| formula | space group | case | theory | remark | formation energy [eV/atom] |
|---|---|---|---|---|---|
| Zn2SiGeP2Sb2 | P1 | 1 + 1 superlattice | LDA | doubtful: it includes the strain energy of another functional's geometry | -0.1 |